Calculated properties

With r2SCAN, we obtain for an H atom (of a hydroxyl; nearest O at 0.974 and 1.80 Å; its O has Zn at 1.99 Å (which has 4 O), Zn at 2.05 Å (4 O), In at 2.50 Å (4 O)) at interstitial H (charge -1; as a hydroxyl; nearest metals Zn at 2.5 Å, Zn at 2.5 Å, In at 2.6 Å, Ga at 2.7 Å and Ga at 2.9 Å) in amorphous InGaZnO4 of low density (5.53 g/cm³) (remark: such values missed their lab check, which had only other elements; a learned potential made the glass; metals trap two of the electrons, and in HSE06 such forms are almost never as stable as charge +1) a C_Q(²H) of 0.262 MHz and an asymmetry parameter η of the electric field gradient tensor of 0.04. With harmonic transition-state theory on RPBE//rev-vdW-DF2, we obtain for the elementary step SiBr2I2* + * → SiBr2I* + I* on Mo3Si(110) with Si termination (remark: the barrier may be too low, as DFT didn't follow the whole path; the saddle is mainly another motion than the bond's breaking) a 200 °C forward rate constant, log10(k/s⁻¹) of 10.4, a 300 °C forward rate constant, log10(k/s⁻¹) of 10.8, a 400 °C forward rate constant, log10(k/s⁻¹) of 11.1, a log10 kb (s⁻¹ per site, unit coverages) at 300 °C of 5.3 and a log₁₀ of the surface reaction probability per collision from the gas phase at 300 °C of -0.8.